DFT results

| crystal | space group | case | functional | remark | overall ΔE per removed atom [eV] |
|---|---|---|---|---|---|
| bare amorphous Al2O3 surface | - | reaction Al* + 3 Hacnac(g) → Al vacancy holding 3 H + Al(acnac)3(g) (acnac = 4-iminopent-2-en-2-olate) at a top Al atom (originally bonded to 3 O), 1.11 nm² cell | r2SCAN+rVV10 | this method missed its lab check on which materials etch; one patch of a glass that a learned potential made | -3.17 |
| InF3 surface with (01-12) orientation | - | reaction In* + 3 F* + pyridine(g) → In vacancy + InF3(py)(g) (py = pyridine) at a top In atom (originally bonded to 6 F), 1.17 nm² cell | rev-vdW-DF2//r2SCAN+rVV10 | not checked against measurements | 2.77 |
| F-covered monoclinic HfO2(-111), 18.3 F atoms/nm² | - | reaction Hf* + 4 F* + 2 pyridine(g) → Hf vacancy + HfF4(py)2(g) (py = pyridine) at a top Hf atom (originally bonded to already come out onto the surface, 6.3 Å from its site, and has 6 F), in a rebuilt form of the surface, 1.31 nm² cell | ωB97M-V//r2SCAN+rVV10 | not checked against measurements; the surface has many rebuilt forms, and lower ones may exist; the surface is metastable, as it has a lower form | 0.66 |
| bare amorphous HfO2 surface | - | reaction Hf* + 4 HCOOH(g) → Hf vacancy holding 4 H + Hf(HCOO)4(g) at a top Hf atom (originally bonded to 5 O), 1.19 nm² cell | r2SCAN+rVV10 | this method missed its lab check on which materials etch; one patch of a glass that a learned potential made | -3.37 |
| HfF4 surface with (100) orientation | - | reaction Hf* + 4 F* + 3 Zn(C2H5)2(g) → Hf vacancy + HfF(C2H5)3(g) + 3 ZnF(C2H5)(g) at a top Hf atom (originally bonded to 6 F), 1.52 nm² cell | RPBE//r2SCAN+rVV10 | r2SCAN+rVV10 missed its lab check on which materials etch | 4.43 |
| bulk solid YF3 | Pnma | etch reaction YF3(s) + Hhfac(g) → YF2(hfac)(g) + HF(g) | r2SCAN+rVV10 | - | 4.01 |
| bulk solid AlF3 | R-3c | etch reaction AlF3(s) + 2 HCOOH(g) → AlF(HCOO)2(g) + 2 HF(g) | RPBE//r2SCAN+rVV10 | only r2SCAN+rVV10 has a lab check's verdict | 1.92 |
| bulk Ir | Fm-3m | etch reaction Ir(s) + 2 Hacac(g) → Ir(acac)2(g) + H2(g) | r2SCAN+rVV10 | - | 2.75 |
| bulk ScF3 | Pm-3m | etch reaction ScF3(s) + CH4(g) → ScF2(CH3)(g) + HF(g) | RPBE//r2SCAN+rVV10 | only r2SCAN+rVV10 has a lab check's verdict | 5.05 |
| HfF4(100) with one added HfF4 unit | - | reaction Hf* + 4 F* + SiBr4(g) → HfF3Br(g) + SiFBr3(g) at the added Hf atom (originally bonded to 6 F), 1.52 nm² cell | ωB97M-V//r2SCAN+rVV10 | r2SCAN+rVV10 missed its lab check on which materials etch | 1.81 |
| bare anatase TiO2(101) | - | reaction Ti* + 4 Hacac(g) → Ti vacancy holding 4 H + Ti(acac)4(g) at a top Ti atom (originally bonded to 5 O), 1.55 nm² cell | r2SCAN+rVV10 | this method missed its lab check on which materials etch | -0.85 |
| fluorinated wurtzite ZnO (10-10) surface with an F coverage of 11.9 nm⁻² | - | reaction Zn* + 2 F* + HCl(g) → Zn vacancy + ZnFCl(g) + HF(g) at a top Zn atom (originally bonded to 4 F and 1 O), 1.34 nm² cell | ωB97M-V//r2SCAN+rVV10 | r2SCAN+rVV10 missed its lab check on which materials etch; the surface is metastable, as it has a lower form | 1.99 |
| LaF3 surface with (0001) orientation | - | reaction La* + 3 F* + 2 PMe3(g) → La vacancy + LaF3(PMe3)2(g) at a top La atom (originally bonded to 9 F), 1.33 nm² cell | HSE06-D3(BJ)//r2SCAN+rVV10 | not checked against measurements | 4.22 |
| fluorinated rutile SnO2(110), with 9.3 F per nm² | - | reaction Sn* + 4 F* + 4 Al(CH3)3(g) → Sn vacancy + Sn(CH3)4(g) + 4 AlF(CH3)2(g) at a top Sn atom (originally bonded to 5 O and 1 F), 1.29 nm² cell | HSE06-D3(BJ)//r2SCAN+rVV10 | r2SCAN+rVV10 missed its lab check on which materials etch; sensitive to the slab's thickness; the last uptake includes an O atom's return to its site | 0.29 |
| MgF2 surface with (110) orientation | - | reaction Mg* + 2 F* + 2 SiBr4(g) → Mg vacancy + MgBr2(g) + 2 SiFBr3(g) at a top Mg atom (originally bonded to 5 F), 1.58 nm² cell | r2SCAN+rVV10 | this method missed its lab check on which materials etch | 4.51 |
| ZnF2 surface with (110) orientation | - | reaction Zn* + 2 F* + 2 SiH4(g) → Zn vacancy + ZnH2(g) + 2 SiH3F(g) at a top Zn atom (originally bonded to 5 F), 1.65 nm² cell | ωB97M-V//r2SCAN+rVV10 | r2SCAN+rVV10 missed its lab check on which materials etch | 2.50 |